Simulation summary

1. InMo3S3 in P63/m: r²SCAN+rVV10 V/N 20.0 Å³/atom
2. SrTmCuFeO5 in P4mm: r²SCAN+U V/N 12.2 Å³/atom
3. LiCaCuS2 in P3m1: DFT (r2SCAN) ΔHf -1.50 eV/atom
4. MgBe6C2N2 in R-3m: DFT (r2SCAN) bulk modulus B 199 GPa
5. La2PdSiO6 in P21/c: r²SCAN+rVV10 magnetization M 0.00 μ_B/atom
6. Ca5Pm7Tl2Sn2N4 in P2/m: DFT (r2SCAN) (remark: 4f levels left out) calculated bandgap 0.00 eV
7. Sn3SiO5 in Pmc21: r²SCAN+rVV10 ΔHf -1.94 eV/atom
8. Cs9Os4O21 in P1: hybrid DFT (HSE06) calculated Eg (direct) 2.62 eV
9. Ti2SiO6 in Pnma: DFT (r2SCAN) magnetization M 0.00 μ_B/atom
10. Ag2CoGe2Te5 in P21: r²SCAN+rVV10 ΔHf 0.01 eV/atom
11. GaMo3N5 in Cmcm: DFT (r2SCAN) V/N 10.4 Å³/atom
12. PrZn3 in Pnma: DFT (r2SCAN) (remark: 4f moments left out) magnetization M 0.00 μ_B/atom
13. In2Se2S in Cc: r²SCAN+rVV10 magnetization M 0.00 μ_B/atom
14. Ti2RuO7 in P63/mmc: r²SCAN+rVV10 magnetization M 0.00 μ_B/atom
15. AuAlSi2 in P3m1: DFT (r2SCAN) density ρ 6.00 g cm⁻³, energy relative to the most stable decomposition products 52 meV atom⁻¹, atomization energy per atom 4.24 eV/atom, electronic density of states at the Fermi level N(EF) 0.17 per eV per atom
16. MgCo2O3 in P4/mmm: r²SCAN+U magnetization M 0.00 μ_B/atom